Relaxed structures from a DFT study of a Si vacancy near the interface of SiO2 on relaxed Si0.25Ge0.75(001)

They can include metastable forms and reference structures, such as a clean host or a free molecule. Learned potentials proposed many of the starting structures, and made any amorphous part.

A periodic cell (Ge70H4O72Si65, charge -2), relaxed in r2SCAN:
211
Lattice="11.2212 0 0 0 11.2212 0 0.0683 0.5976 30.4881" pbc="T T T"
O 10.689 5.452 0.108
O 11.183 0.352 0.309
O 5.392 9.302 0.444
O 3.594 11.136 0.41
Ge 6.7 1.179 0.49
Ge 1.73 7.416 0.499
Si 4.834 4.809 0.711
Si 6.708 6.386 0.719
Si 1 1.515 0.841
Si 10.123 10.402 0.767
Si 9.673 4.465 0.909
Si 5.909 8.378 1.708
Si 2.797 0.385 1.807
Ge 5.71 2.941 1.935
Ge 2.954 5.806 1.881
Ge 0.131 8.667 1.927
Ge 8.383 0.188 2.007
Ge 11.064 3.024 2.158
Ge 8.353 5.767 2.305
Ge 4.205 1.609 3.323
Ge 1.484 4.415 3.341
Ge 4.34 7.272 3.285
Ge 7.079 9.829 3.307
Ge 1.613 10.04 3.301
Ge 9.899 7.294 3.407
Ge 9.726 1.579 3.542
Ge 7.059 4.209 3.585
Ge 5.627 0.103 4.686
Si 2.946 8.637 4.737
Ge 0.075 0.14 4.756
Si 2.862 3.016 4.753
Ge 0.066 5.811 4.776
Ge 5.614 5.762 4.793
Si 8.512 8.63 4.815
Si 8.467 2.952 4.995
Ge 1.472 1.613 6.139
Ge 1.506 7.247 6.127
Ge 7.104 7.19 6.148
Ge 7.022 1.512 6.2
Si 4.208 4.381 6.164
Si 9.895 4.4 6.201
Si 4.263 9.991 6.151
Si 9.887 9.993 6.174
Ge 5.668 8.617 7.542
Ge 8.498 0.148 7.582
Ge 2.886 0.18 7.553
Ge 0.067 3.012 7.575
Ge 5.617 2.992 7.559
Ge 2.859 5.792 7.559
Ge 8.5 5.786 7.586
Ge 0.061 8.619 7.568
Ge 4.242 1.61 9.022
Ge 9.869 1.608 8.996
Ge 1.481 4.389 9.012
Ge 7.073 4.372 8.995
Ge 4.255 7.218 8.977
Ge 9.875 7.217 9.017
Ge 1.486 10 9.009
Ge 7.085 9.983 9.004
Si 2.891 3.034 10.41
Si 8.495 3.007 10.382
Ge 0.047 5.774 10.421
Ge 5.64 5.796 10.399
Si 2.891 8.608 10.395
Si 8.465 8.612 10.391
Ge 0.063 11.419 10.417
Ge 5.673 11.407 10.416
Si 9.843 9.987 11.726
Ge 1.51 1.649 11.804
Ge 7.103 1.652 11.801
Si 4.248 4.41 11.8
Si 9.849 4.369 11.767
Ge 1.513 7.18 11.797
Ge 7.053 7.242 11.796
Si 4.267 9.983 11.758
Ge 8.434 5.744 13.13
Ge 11.221 8.585 13.091
Ge 0.094 3.092 13.197
Ge 5.688 3.102 13.202
Ge 5.589 8.616 13.239
Ge 2.97 11.432 13.152
Ge 8.515 11.395 13.155
Ge 2.904 5.774 13.28
Ge 1.45 9.99 14.421
Ge 9.932 1.61 14.543
Ge 9.831 7.143 14.527
Ge 4.306 1.698 14.625
Ge 7.097 10.014 14.597
Ge 6.99 4.577 14.717
Ge 1.545 4.34 14.78
Ge 4.271 7.176 14.786
Si 8.504 3.048 15.802
Si 8.51 8.593 15.912
Ge 0.156 11.41 15.931
Si 2.696 8.622 15.955
Ge 5.759 11.478 16.027
Ge 0.054 5.88 16.081
Si 3.037 3.018 16.186
Ge 5.498 5.777 16.413
Si 2.106 1.004 17.043
Si 10.282 9.626 17.027
Ge 3.772 10.451 17.027
Si 7.216 1.781 17.255
Ge 9.924 4.202 17.323
Si 0.775 7.918 17.256
Si 7.09 7.423 17.411
O 6.243 2.929 17.937
H 10.958 3.192 17.857
O 8.256 1.166 18.395
O 8.027 6.53 18.431
O 6.476 8.562 18.492
H 3.98 10.139 18.511
O 9.762 10.134 18.525
O 1.913 0.886 18.729
O 0.823 7.748 18.927
O 3.978 4.368 19.02
Si 5.188 3.237 19.121
Si 8.9 5.368 19.113
O 4.377 1.841 19.332
O 1.434 5.302 19.347
Si 8.9 11.227 19.328
Si 2.856 1.564 19.833
Si 2.634 4.419 19.935
O 10.151 6.065 19.909
Si 0.483 6.501 19.893
Si 6.629 9.217 19.953
O 7.621 10.491 20.011
O 2.097 2.938 20.224
O 7.974 4.616 20.246
O 9.911 0.66 20.455
O 5.167 9.687 20.543
Si 6.503 4.186 20.798
O 7.203 8.145 21.058
O 3.119 0.77 21.201
O 5.633 5.504 21.224
O 3.911 7.485 21.24
O 3.042 5.005 21.39
O 0.841 6.823 21.444
Si 4.367 8.952 21.748
Si 4.224 6.004 21.803
Si 10.484 11.424 21.901
O 6.702 3.284 22.149
O 9.974 9.902 22.065
O 0.86 11.367 22.227
O 3.05 9.705 22.307
Si 2.463 11.219 22.428
Si 6.942 8.091 22.651
O 5.471 8.737 22.949
O 9.827 1.166 23.021
Si 0.427 6.662 22.985
O 7.051 6.565 23.15
O 10.459 7.681 23.335
O 10.978 5.238 23.387
O 4.21 6.03 23.421
Si 9.651 9.05 23.384
O 8.053 8.898 23.496
Si 6.456 2.986 23.712
O 2.986 0.574 23.859
O 1.741 6.917 23.91
O 5.095 2.15 23.951
O 7.629 2.016 24.239
Si 9.219 1.832 24.35
O 6.425 4.392 24.537
O 9.888 3.261 24.594
Si 7.123 5.86 24.594
Si 3.101 6.332 24.557
Si 10.104 4.841 24.693
O 10.146 9.791 24.701
Si 4.034 1.323 24.844
O 8.698 5.624 24.895
O 2.797 4.955 25.338
O 3.767 7.397 25.578
O 9.511 0.915 25.651
O 3.211 2.397 25.726
O 6.403 6.881 25.656
Si 10.273 10.754 25.95
O 4.768 11.539 25.906
O 10.985 5.156 26.007
O 0.638 10.986 26.166
Si 3.261 3.851 26.407
Si 5.13 7.555 26.446
O 5.231 9.129 26.853
O 4.713 4.191 27.034
Si 4.527 10.564 27.195
O 9.648 10.045 27.267
O 2.92 10.432 27.37
Si 10.778 5.092 27.598
Si 1.459 11.072 27.555
O 2.269 3.852 27.661
O 5.019 6.701 27.82
O 1.443 1.392 27.991
O 9.277 5.591 27.964
O 11.01 3.57 28.156
Si 5.277 5.145 28.21
O 6.847 4.761 28.314
O 0.633 6.12 28.253
Si 1.25 2.913 28.463
O 0.662 10.184 28.65
O 5.07 11.157 28.625
Si 10.332 9.685 28.686
O 10.362 8.113 28.999
Si 8.107 5.434 29.065
Si 0.252 7.042 29.542
O 4.566 4.916 29.644
H 7.441 2.322 29.722
O 7.565 6.835 29.72
O 9.526 10.449 29.855
O 1.593 2.965 30.03
O 8.695 4.475 30.251
Si 5.124 11.344 30.268
H 2.791 9.023 30.412

A periodic cell (Ge70H4O72Si65, charge -2), relaxed in r2SCAN:
211
Lattice="11.2212 0 0 0 11.2212 0 0.0683 0.5976 30.4881" pbc="T T T"
O 10.591 5.54 0.117
O 11.148 0.31 0.327
O 5.399 9.297 0.412
O 3.589 11.116 0.418
Ge 6.688 1.18 0.497
Ge 1.692 7.414 0.496
Si 4.811 4.814 0.706
Si 6.696 6.378 0.717
Si 0.984 1.469 0.812
Si 10.093 10.363 0.801
Si 9.645 4.475 0.905
Si 5.892 8.375 1.69
Si 2.778 0.36 1.807
Ge 5.679 2.935 1.929
Ge 2.926 5.803 1.874
Ge 8.358 0.178 2.017
Ge 0.106 8.641 1.952
Ge 11.064 3.019 2.108
Ge 8.317 5.743 2.32
Ge 4.179 1.594 3.318
Ge 1.464 4.399 3.33
Ge 4.317 7.266 3.273
Ge 7.05 9.816 3.306
Ge 1.591 10.02 3.308
Ge 9.869 7.267 3.416
Ge 9.719 1.582 3.516
Ge 7.019 4.189 3.592
Ge 0.047 0.128 4.747
Si 2.833 2.997 4.748
Si 2.922 8.616 4.739
Ge 5.595 11.303 4.683
Ge 5.577 5.747 4.791
Ge 0.037 5.781 4.774
Si 8.479 8.608 4.813
Si 8.444 2.931 4.985
Ge 1.443 1.592 6.135
Ge 1.478 7.219 6.122
Ge 7.072 7.168 6.146
Ge 6.998 1.485 6.19
Si 4.176 4.358 6.162
Si 9.865 4.375 6.2
Si 4.235 9.97 6.151
Si 9.857 9.973 6.164
Ge 2.851 0.155 7.549
Ge 5.635 8.591 7.54
Ge 0.034 2.982 7.572
Ge 5.586 2.961 7.551
Ge 2.823 5.762 7.559
Ge 8.466 5.759 7.582
Ge 0.027 8.592 7.558
Ge 8.465 11.339 7.578
Ge 4.204 1.583 9.019
Ge 9.836 1.575 8.99
Ge 7.041 4.338 8.986
Ge 1.444 4.357 9.012
Ge 4.223 7.186 8.971
Ge 9.84 7.19 9.013
Ge 1.45 9.971 9
Ge 7.052 9.952 9.001
Si 2.845 3 10.415
Si 8.462 2.972 10.376
Ge 11.228 5.74 10.418
Ge 5.601 5.753 10.387
Si 2.853 8.574 10.383
Si 8.426 8.576 10.392
Ge 0.023 11.382 10.412
Ge 5.635 11.375 10.409
Si 4.228 9.947 11.746
Si 9.804 9.954 11.724
Ge 1.454 1.614 11.81
Ge 7.065 1.618 11.79
Si 9.809 4.334 11.769
Si 4.21 4.375 11.796
Ge 1.477 7.146 11.784
Ge 7.013 7.189 11.786
Ge 8.387 5.696 13.137
Ge 11.182 8.543 13.078
Ge 2.925 11.392 13.138
Ge 8.468 11.361 13.149
Ge 0.029 3.049 13.219
Ge 5.652 3.065 13.193
Ge 5.538 8.555 13.215
Ge 2.863 5.74 13.273
Ge 1.405 9.95 14.405
Ge 9.8 7.097 14.515
Ge 4.274 1.646 14.599
Ge 9.837 1.588 14.577
Ge 7.058 9.937 14.552
Ge 6.936 4.532 14.732
Ge 1.506 4.306 14.773
Ge 4.225 7.135 14.789
Si 8.393 3 15.888
Si 8.475 8.548 15.888
Ge 0.099 11.372 15.899
Si 2.638 8.579 15.95
Ge 5.709 11.375 15.968
Ge 11.229 5.83 16.079
Si 3.007 2.971 16.162
Ge 5.444 5.726 16.422
Si 2.045 0.982 16.992
Si 10.23 9.603 17.013
Ge 3.708 10.422 17.005
Si 0.71 7.882 17.237
Si 7.059 1.667 17.285
Ge 9.883 4.162 17.349
Si 7.064 7.369 17.38
O 5.863 2.619 17.909
H 10.916 3.145 17.864
O 8.104 1.092 18.444
O 8.013 6.498 18.407
O 6.466 8.534 18.441
O 9.736 10.147 18.504
H 3.937 10.158 18.498
O 1.851 0.932 18.673
O 0.752 7.73 18.904
Si 4.744 2.879 19.055
O 3.884 4.311 19.081
Si 8.87 5.348 19.129
O 1.361 5.304 19.442
Si 8.857 11.193 19.352
Si 2.865 1.644 19.708
Si 0.417 6.531 19.928
Si 6.627 9.123 19.927
Si 2.551 4.4 20.02
O 10.087 6.071 19.961
O 7.655 10.364 20.069
O 7.912 4.563 20.203
O 1.999 2.914 20.293
O 9.876 0.67 20.449
O 5.72 2.963 20.377
O 5.169 9.614 20.498
O 3.266 0.758 21.009
Si 6.594 4.142 21.034
O 7.141 7.981 20.991
O 5.609 5.418 21.215
O 3.915 7.44 21.31
O 0.785 6.981 21.443
O 2.988 5.003 21.459
Si 4.386 8.928 21.742
Si 4.229 5.944 21.84
Si 10.56 11.498 21.873
O 10.106 9.965 22.097
O 0.963 11.499 22.099
O 3.099 9.758 22.261
Si 2.574 11.305 22.288
O 7.056 3.539 22.463
Si 6.947 7.997 22.595
O 5.516 8.723 22.923
O 9.923 1.229 23.023
Si 0.531 6.825 23.018
O 7.005 6.499 23.187
O 8.127 8.79 23.329
O 11.073 5.41 23.408
Si 9.685 9.133 23.397
O 4.29 5.932 23.461
O 10.683 7.899 23.546
O 3.127 0.701 23.698
O 1.908 7.019 23.847
Si 6.644 3.055 23.939
O 5.244 2.252 24.027
Si 9.362 1.919 24.366
O 7.75 1.979 24.422
O 9.883 3.423 24.433
Si 3.193 6.367 24.565
Si 10.174 4.969 24.674
Si 7.216 5.926 24.682
O 9.813 9.996 24.726
Si 4.098 1.405 24.793
O 6.608 4.422 24.836
O 8.817 5.825 24.892
O 2.771 5.056 25.398
O 3.886 7.448 25.546
O 3.216 2.472 25.628
O 9.859 1.147 25.702
O 6.523 6.992 25.71
O 4.737 11.588 25.892
O 11.029 5.141 26.03
Si 10.3 10.841 25.964
O 0.692 10.746 26.109
Si 3.239 3.885 26.392
Si 5.21 7.618 26.463
O 5.29 9.191 26.871
O 4.68 4.216 27.044
Si 4.548 10.61 27.19
O 9.639 10.216 27.307
O 2.952 10.411 27.395
Si 1.469 11.002 27.51
O 2.234 3.807 27.63
Si 10.771 5.062 27.611
O 1.364 1.354 27.816
O 5.051 6.734 27.815
O 9.266 5.567 27.953
O 10.978 3.534 28.157
Si 5.265 5.17 28.206
O 6.828 4.759 28.318
O 0.624 6.068 28.303
Si 1.214 2.844 28.398
O 5.079 11.219 28.618
Si 10.332 9.718 28.681
O 0.67 10.199 28.668
O 10.369 8.124 28.88
Si 8.097 5.425 29.06
Si 0.211 7.059 29.525
O 4.54 4.95 29.634
H 7.435 2.319 29.731
O 7.561 6.827 29.722
O 9.512 10.387 29.895
O 1.596 2.826 29.957
O 8.683 4.464 30.245
Si 5.122 11.352 30.266
H 2.757 9.028 30.43

A periodic cell (Ge70H4O72Si65, charge -2), relaxed in r2SCAN:
211
Lattice="11.2212 0 0 0 11.2212 0 0.0683 0.5976 30.4881" pbc="T T T"
O 10.676 5.485 0.101
O 11.207 0.393 0.311
O 3.575 11.142 0.418
Ge 6.675 1.168 0.46
Ge 1.725 7.446 0.516
O 5.37 9.306 0.482
Si 4.836 4.85 0.71
Si 1.021 1.564 0.834
Si 6.711 6.423 0.754
Si 10.139 10.448 0.771
Si 9.66 4.499 0.904
Si 2.8 0.411 1.821
Si 5.906 8.401 1.75
Ge 5.708 2.954 1.915
Ge 2.959 5.837 1.9
Ge 0.134 8.704 1.944
Ge 8.381 0.216 2.005
Ge 11.066 3.058 2.156
Ge 8.363 5.793 2.328
Ge 4.221 1.63 3.338
Ge 4.344 7.29 3.322
Ge 7.097 9.855 3.332
Ge 1.62 10.067 3.324
Ge 1.495 4.437 3.361
Ge 9.914 7.319 3.431
Ge 9.735 1.605 3.548
Ge 7.063 4.219 3.588
Ge 5.645 0.126 4.714
Ge 0.084 0.166 4.781
Si 2.882 3.036 4.782
Ge 0.082 5.832 4.805
Ge 5.629 5.773 4.819
Si 2.956 8.662 4.769
Si 8.529 8.651 4.847
Si 8.479 2.974 5.012
Ge 7.048 1.527 6.233
Ge 1.491 1.631 6.171
Si 4.238 4.394 6.208
Si 9.912 4.417 6.23
Ge 7.123 7.202 6.18
Ge 1.528 7.263 6.165
Si 4.284 10.01 6.183
Si 9.909 10.009 6.213
Ge 2.911 0.197 7.591
Ge 8.524 0.166 7.626
Ge 0.088 3.029 7.611
Ge 5.654 3.002 7.61
Ge 2.886 5.809 7.604
Ge 8.525 5.802 7.625
Ge 0.089 8.634 7.613
Ge 5.69 8.633 7.582
Ge 9.907 1.617 9.046
Ge 4.288 7.231 9.03
Ge 4.269 1.621 9.07
Ge 1.507 4.4 9.057
Ge 7.13 4.372 9.053
Ge 9.902 7.227 9.065
Ge 1.522 10.012 9.057
Ge 7.112 9.997 9.05
Ge 5.673 5.786 10.442
Si 8.497 8.627 10.442
Ge 0.1 0.204 10.474
Ge 5.711 0.206 10.473
Si 2.909 3.037 10.463
Si 8.564 3.015 10.466
Ge 0.082 5.787 10.476
Si 2.932 8.629 10.457
Si 4.274 4.405 11.848
Ge 1.541 7.2 11.848
Ge 7.099 7.222 11.826
Si 4.31 10.011 11.83
Si 9.878 10.003 11.788
Ge 1.546 1.643 11.881
Ge 7.147 1.667 11.871
Si 9.948 4.363 11.876
Ge 8.487 5.744 13.183
Ge 0.035 8.604 13.159
Ge 8.571 11.418 13.235
Ge 5.7 3.094 13.265
Ge 2.922 5.768 13.318
Ge 5.644 8.601 13.262
Ge 3.019 11.46 13.251
Ge 0.197 3.076 13.362
Ge 1.478 10.014 14.503
Ge 9.889 7.128 14.583
Ge 7.171 9.959 14.611
Ge 9.945 1.643 14.697
Ge 7.005 4.597 14.746
Ge 4.34 1.739 14.773
Ge 4.275 7.193 14.784
Ge 1.71 4.345 14.962
Si 8.431 3.07 15.931
Si 2.712 8.602 16.006
Si 8.585 8.581 15.968
Ge 5.814 11.384 16.02
Ge 0.083 5.838 16.136
Ge 0.222 11.433 16.064
Ge 5.51 5.825 16.41
Si 3.211 3.066 16.702
Si 10.379 9.579 17.133
Ge 3.831 10.393 17.102
Si 2.188 0.958 17.288
Si 7.185 1.665 17.319
Si 0.839 7.813 17.339
Ge 9.882 4.243 17.431
Si 7.053 7.48 17.423
H 10.848 3.159 17.933
O 2.622 4.188 17.891
Si 5.233 2.711 18.187
O 8.381 1.095 18.351
O 7.837 6.477 18.445
O 6.496 8.665 18.485
H 4.06 10.01 18.561
O 9.841 10.048 18.631
O 1.98 0.855 18.97
O 0.963 7.498 18.984
O 4.512 1.605 19.204
Si 8.822 5.463 19.195
O 5.657 3.859 19.304
Si 2.278 4.375 19.439
Si 8.989 11.207 19.356
O 0.764 4.917 19.608
Si 3.074 1.573 19.932
Si 0.308 6.418 19.998
O 9.916 6.391 19.985
Si 6.666 9.294 19.961
O 7.7 10.527 20.062
O 3.182 5.465 20.198
O 2.469 3.025 20.293
O 7.952 4.662 20.333
O 9.995 0.665 20.462
Si 6.388 4.362 20.639
O 5.253 9.84 20.591
O 7.206 8.166 21.018
O 5.597 5.688 21.119
O 3.888 7.696 21.096
Si 4.065 6.125 21.34
O 3.351 0.904 21.365
O 0.791 6.719 21.521
Si 4.411 9.061 21.74
O 6.304 3.307 21.889
Si 10.594 11.448 21.899
O 10.147 9.911 22.123
O 0.975 11.475 22.15
O 3.103 9.786 22.334
Si 2.55 11.302 22.47
Si 6.967 8.122 22.612
O 3.67 5.789 22.891
O 5.481 8.71 22.937
O 9.936 1.187 23.016
Si 0.286 6.579 23.037
O 7.147 6.609 23.12
O 10.291 7.588 23.308
O 10.855 5.134 23.405
O 8.048 9.021 23.412
Si 9.658 9.05 23.384
Si 6.329 3.048 23.48
O 5.095 2.115 23.939
O 7.663 2.227 23.863
O 2.964 0.566 23.959
O 1.55 6.849 24.018
Si 9.159 1.824 24.265
O 6.263 4.453 24.317
Si 3.007 6.207 24.309
Si 7.096 5.835 24.525
O 9.932 3.133 24.78
Si 10.053 4.731 24.753
O 10.174 9.669 24.762
Si 4.062 1.316 24.879
O 8.607 5.434 24.924
O 2.887 4.878 25.218
O 3.872 7.275 25.175
O 9.157 0.761 25.493
O 6.423 6.861 25.609
O 3.233 2.358 25.785
Si 10.113 10.757 25.922
O 4.833 11.539 25.917
O 10.943 5.176 26.023
O 0.43 11.216 26.153
Si 5.058 7.502 26.259
Si 3.272 3.843 26.382
O 5.048 9.068 26.716
O 4.714 4.133 27.056
Si 4.438 10.527 27.134
O 2.811 10.518 27.189
O 9.55 10.069 27.279
Si 1.368 11.177 27.471
O 2.23 3.927 27.6
Si 10.759 5.15 27.617
O 4.854 6.672 27.64
O 1.44 1.463 28.002
O 9.263 5.661 27.984
O 10.999 3.641 28.207
Si 5.233 5.183 28.169
O 0.618 6.19 28.247
O 6.818 4.872 28.291
Si 1.252 2.987 28.46
O 0.622 10.239 28.564
O 4.953 11.025 28.616
Si 10.299 9.735 28.672
O 10.349 8.171 29.025
Si 8.08 5.508 29.07
Si 0.238 7.093 29.55
O 4.555 5.02 29.628
H 7.43 2.328 29.705
O 7.545 6.905 29.741
O 9.532 10.51 29.86
O 1.625 3.021 30.027
Si 5.078 11.31 30.245
O 8.655 4.534 30.254
H 2.781 9.053 30.421

A periodic cell (Ge70H4O72Si65, charge -1, net moment 1 μB), relaxed in r2SCAN:
211
Lattice="11.2212 0 0 0 11.2212 0 0.0683 0.5976 30.4881" pbc="T T T"
O 10.619 5.529 0.128
O 11.159 0.317 0.336
O 5.403 9.305 0.428
O 3.599 11.126 0.426
Ge 6.697 1.185 0.498
Ge 1.704 7.421 0.497
Si 4.819 4.821 0.711
Si 6.702 6.385 0.719
Si 0.991 1.479 0.82
Si 10.101 10.371 0.801
Si 9.654 4.479 0.908
Si 5.9 8.38 1.698
Si 2.787 0.371 1.812
Ge 5.69 2.942 1.93
Ge 2.934 5.811 1.876
Ge 8.366 0.186 2.018
Ge 0.115 8.648 1.95
Ge 11.069 3.025 2.119
Ge 8.327 5.754 2.32
Ge 4.189 1.606 3.322
Ge 1.472 4.408 3.331
Ge 4.322 7.273 3.278
Ge 7.06 9.825 3.309
Ge 1.598 10.029 3.308
Ge 9.878 7.277 3.414
Ge 9.723 1.588 3.521
Ge 7.029 4.199 3.59
Ge 0.054 0.136 4.747
Ge 5.602 0.091 4.683
Si 2.929 8.626 4.739
Si 2.843 3.008 4.751
Ge 0.045 5.791 4.772
Ge 5.587 5.756 4.79
Si 8.489 8.618 4.814
Si 8.451 2.941 4.986
Ge 1.45 1.603 6.131
Ge 1.484 7.231 6.119
Ge 7.078 7.179 6.143
Ge 7.004 1.496 6.188
Si 4.187 4.372 6.164
Si 9.873 4.387 6.198
Si 4.241 9.982 6.151
Si 9.865 9.984 6.164
Ge 2.858 0.169 7.544
Ge 5.596 2.972 7.55
Ge 5.643 8.604 7.537
Ge 0.042 2.994 7.567
Ge 2.83 5.777 7.555
Ge 8.474 5.772 7.577
Ge 0.034 8.602 7.555
Ge 8.471 11.351 7.573
Ge 4.21 1.596 9.013
Ge 9.845 1.587 8.982
Ge 7.054 4.349 8.98
Ge 1.45 4.371 9.003
Ge 4.229 7.202 8.966
Ge 9.845 7.204 9.008
Ge 1.458 9.985 8.992
Ge 7.06 9.965 8.997
Si 2.852 3.015 10.406
Si 8.476 2.984 10.371
Ge 5.612 5.766 10.377
Ge 11.237 5.754 10.408
Si 2.859 8.592 10.375
Si 8.432 8.589 10.388
Ge 0.025 11.389 10.403
Ge 5.644 11.392 10.401
Si 4.242 9.96 11.735
Si 9.811 9.965 11.723
Ge 1.458 1.626 11.793
Ge 7.08 1.63 11.781
Si 4.219 4.387 11.782
Si 9.822 4.353 11.763
Ge 1.48 7.166 11.772
Ge 7.021 7.197 11.776
Ge 8.396 5.709 13.131
Ge 11.183 8.55 13.077
Ge 2.91 11.387 13.117
Ge 8.475 11.37 13.146
Ge 11.243 3.04 13.21
Ge 5.682 3.097 13.174
Ge 2.889 5.777 13.248
Ge 5.548 8.564 13.201
Ge 1.41 9.951 14.406
Ge 4.337 1.614 14.535
Ge 9.8 7.107 14.517
Ge 7.069 9.933 14.54
Ge 9.826 1.602 14.588
Ge 1.466 4.394 14.721
Ge 6.951 4.552 14.733
Ge 4.239 7.156 14.782
Si 8.384 3.01 15.906
Si 8.469 8.545 15.894
Ge 0.086 11.366 15.89
Si 2.835 2.816 15.96
Si 2.638 8.577 15.951
Ge 5.724 11.359 15.962
Ge 11.205 5.845 16.103
Ge 5.446 5.739 16.409
Si 10.223 9.601 17.033
Ge 3.742 10.392 17.015
Si 2.026 0.885 17.063
Si 7.044 1.662 17.288
Si 0.716 7.887 17.255
Ge 9.883 4.155 17.367
Si 7.058 7.364 17.394
O 5.788 2.568 17.876
H 10.924 3.136 17.863
O 8.014 6.485 18.401
O 6.459 8.525 18.449
O 8.081 1.104 18.457
H 3.973 10.141 18.508
O 9.723 10.166 18.507
O 1.844 0.882 18.724
O 0.767 7.731 18.916
O 3.83 4.236 18.986
Si 4.736 2.84 19.077
Si 8.874 5.349 19.143
O 1.343 5.287 19.402
Si 8.841 11.204 19.368
Si 2.854 1.617 19.759
Si 0.425 6.521 19.93
Si 6.614 9.119 19.94
Si 2.53 4.377 19.977
O 10.089 6.083 19.958
O 7.636 10.367 20.065
O 7.92 4.56 20.211
O 1.971 2.897 20.283
O 5.728 2.973 20.362
O 9.864 0.675 20.458
O 5.155 9.611 20.503
Si 6.595 4.152 21.039
O 7.137 7.984 21
O 3.262 0.758 21.062
O 5.606 5.427 21.181
O 3.903 7.439 21.297
O 3.008 4.985 21.393
O 0.811 6.937 21.444
Si 4.373 8.921 21.75
Si 4.223 5.942 21.816
Si 10.543 11.492 21.887
O 10.081 9.96 22.091
O 0.948 11.486 22.111
O 3.082 9.744 22.271
Si 2.555 11.288 22.33
O 7.03 3.541 22.467
Si 6.938 7.993 22.608
O 5.503 8.714 22.925
O 9.905 1.222 23.031
Si 0.528 6.797 23.019
O 6.993 6.491 23.188
O 8.115 8.788 23.344
O 11.07 5.382 23.409
O 4.267 5.908 23.433
Si 9.679 9.118 23.395
O 10.665 7.872 23.504
O 3.109 0.679 23.735
Si 6.622 3.052 23.947
O 1.898 7.002 23.853
O 5.222 2.249 24.028
Si 9.342 1.907 24.378
O 7.73 1.976 24.419
O 9.875 3.405 24.453
Si 3.192 6.351 24.559
Si 10.171 4.953 24.681
Si 7.212 5.92 24.686
O 9.849 9.967 24.725
Si 4.091 1.395 24.815
O 6.593 4.421 24.84
O 8.813 5.813 24.885
O 2.784 5.041 25.397
O 3.897 7.436 25.526
O 9.825 1.12 25.707
O 3.21 2.458 25.651
O 6.528 6.992 25.711
O 4.748 11.583 25.903
O 11.027 5.139 26.032
Si 10.3 10.824 25.97
O 0.692 10.763 26.121
Si 3.241 3.878 26.405
Si 5.209 7.612 26.461
O 5.28 9.183 26.876
O 4.683 4.201 27.057
Si 4.549 10.605 27.2
O 9.639 10.189 27.307
O 2.952 10.422 27.406
Si 1.468 11.01 27.523
O 2.231 3.815 27.639
Si 10.774 5.069 27.616
O 1.36 1.359 27.842
O 5.043 6.725 27.809
O 9.269 5.577 27.957
O 10.977 3.544 28.17
Si 5.268 5.165 28.21
O 6.832 4.762 28.325
O 0.626 6.08 28.299
Si 1.213 2.853 28.411
O 5.086 11.213 28.627
Si 10.331 9.715 28.689
O 0.669 10.196 28.675
O 10.366 8.124 28.912
Si 8.1 5.431 29.063
Si 0.22 7.059 29.532
O 4.546 4.954 29.643
H 7.448 2.33 29.739
O 7.564 6.834 29.726
O 9.514 10.401 29.897
O 1.599 2.845 29.971
O 8.689 4.474 30.251
Si 5.129 11.356 30.271
H 2.771 9.037 30.44
